Calculated properties

At the r2SCAN level, tetragonal Y2RuPd3Si4 [P-4m2] shows a DOS at the Fermi level of 0.37 per eV per atom.
At the r2SCAN level, tetragonal SrNi2GeAs [I4mm] shows a DOS at the Fermi level of 0.62 per eV per atom.
At the r2SCAN level, tetragonal titanium trialuminide (TiAl3) [I4/mmm] shows a DOS at the Fermi level of 0.31 per eV per atom.
At the r2SCAN level, Sc6FeTe2 [P-62m] shows a DOS at the Fermi level of 0.84 per eV per atom.
According to r2SCAN, orthorhombic SrPtCu2 [Pmmn] has a DOS at the Fermi level of 0.32 per eV per atom.
At the r2SCAN level, Nb14IrGa [Cmmm] shows a DOS at the Fermi level of 0.81 per eV per atom.
At the r2SCAN level, tetragonal Ta2Co2Pd [P4/mbm] shows a DOS at the Fermi level of 0.42 per eV per atom.
According to r2SCAN, MnIr3Ga2 [Cmmm] has a DOS at the Fermi level of 0.24 per eV per atom.
According to r2SCAN, cubic MgRhPtGa [F-43m] has a DOS at the Fermi level of 0.50 per eV per atom.
At the r2SCAN level, monoclinic BaNi2Bi2 [C2/m] shows a DOS at the Fermi level of 0.73 per eV per atom.
At the r2SCAN level, orthorhombic BaCuMg2Se4 [Cmcm] shows a DOS at the Fermi level of 0.50 per eV per atom.
According to r2SCAN, Ge14Si15P3 [P1] has a DOS at the Fermi level of 0.18 per eV per atom.
According to r2SCAN, Sr3Cu2Al2 [Pbcm] has a DOS at the Fermi level of 0.56 per eV per atom.
According to r2SCAN, Ag2CuSiS4 [I-4] has a DOS at the Fermi level of 0.65 per eV per atom.
According to r2SCAN, monoclinic SrAu2Al3 [C2/m] has a DOS at the Fermi level of 0.43 per eV per atom.
According to r2SCAN, tetragonal V5As4 [I4/m] has a DOS at the Fermi level of 0.49 per eV per atom.